DFT results

trigonal Cu3AgPO2 [P3m1] | r2SCAN+rVV10 | magnetic moment per atom: 0.00 μ_B/atom
triclinic PdCu2Bi [P1] | r2SCAN+rVV10 | magnetic moment per atom: 0.00 μ_B/atom
rhombohedral Bi2GaSnTe6 [R-3m] | r2SCAN+rVV10 | magnetic moment per atom: 0.00 μ_B/atom
orthorhombic indium monosulfide [Pnnm] | r2SCAN+rVV10 | magnetic moment per atom: 0.00 μ_B/atom
Sr2Zn2TiN4 [P21/c] | r2SCAN | magnetic moment per atom: 0.00 μ_B/atom
orthorhombic Au2SbO3 [Pmmm] | r2SCAN+rVV10 | magnetic moment per atom: 0.00 μ_B/atom
monoclinic NiInO3 [Cc] | r2SCAN+U (remark: the magnetic order is undecided) | magnetic moment per atom: 0.07 μ_B/atom
W4Al [R-3m] | r2SCAN | magnetic moment per atom: 0.00 μ_B/atom
marokite (CaMn2O4) | r2SCAN+U | magnetic moment per atom: 0.00 μ_B/atom
orthorhombic NaBiO2 [Fdd2] | optB86b-vdW | magnetic moment per atom: 0.00 μ_B/atom
AlBrF4 [P21/c] | r2SCAN | magnetic moment per atom: 0.00 μ_B/atom
SrMnSi2O6 [C2/c] | r2SCAN+U | magnetic moment per atom: 0.00 μ_B/atom
monoclinic CrNiSi2 [P21] | r2SCAN | magnetic moment per atom: 0.45 μ_B/atom
monoclinic MoSe [C2/m] | r2SCAN | magnetic moment per atom: 0.00 μ_B/atom
rhombohedral Ba3Y2P4 [R-3] | r2SCAN (remark: the magnetic order is undecided) | magnetic moment per atom: 0.02 μ_B/atom
trigonal Mg3AgSb3 [P3m1] | r2SCAN+rVV10 | magnetic moment per atom: 0.00 μ_B/atom
monoclinic Mn2WO4 [P21/c] | r2SCAN+U | magnetic moment per atom: 0.00 μ_B/atom
monoclinic Co3In3P4 [P21] | r2SCAN+rVV10 | magnetic moment per atom: 0.00 μ_B/atom
tetragonal Mg2SiSe4 [I-4] | r2SCAN+rVV10 | magnetic moment per atom: 0.00 μ_B/atom
monoclinic Sn2GeO4 [P2/c] | r2SCAN+rVV10 | magnetic moment per atom: 0.00 μ_B/atom
V2Pd2Pt [Immm] | r2SCAN | magnetic moment per atom: 0.00 μ_B/atom
CaCd7Al4As4S8 [Cm] | r2SCAN+rVV10 | magnetic moment per atom: 0.00 μ_B/atom
Ba2MnO3 [C2/c] | r2SCAN+U | magnetic moment per atom: 0.00 μ_B/atom
orthorhombic CrRuSbO7 [C2221] | r2SCAN+U+rVV10 (remark: the magnetic order is undecided) | magnetic moment per atom: 0.02 μ_B/atom
triclinic Hf3O5 [P-1] | r2SCAN | magnetic moment per atom: 0.01 μ_B/atom
monoclinic AgTaSb2Te6 [P21/m] | r2SCAN+rVV10 (remark: the magnetic order is undecided) | magnetic moment per atom: 0.08 μ_B/atom
Ba6AuScHf2Ti2O18 [Immm] | r2SCAN | magnetic moment per atom: 0.00 μ_B/atom
BaMn2As2 [I4/mmm] | r2SCAN+rVV10 | magnetic moment per atom: 0.00 μ_B/atom
tetragonal NdMo2O7 [P42/mnm] | r2SCAN (remark: 4f moments left out) | magnetic moment per atom: 0.00 μ_B/atom
monoclinic Ga4VO8 [C2/m] | r2SCAN+U (remark: the magnetic order is undecided) | magnetic moment per atom: 0.08 μ_B/atom
tetragonal SmCo2Be2 [I4/mmm] | r2SCAN (remark: 4f moments left out) | magnetic moment per atom: 0.00 μ_B/atom
triclinic Mn2F5 [P-1] | r2SCAN+U | magnetic moment per atom: 0.00 μ_B/atom